Computed values

Q: What does r2SCAN meta-GGA give for V substituting for Y in CaY2O4 (Fd-3m) (1 in 16)?
A: The net spin magnetization integrated over the cell is 2 μ_B and the maximum site-projected spin moment is 1.698 μ_B.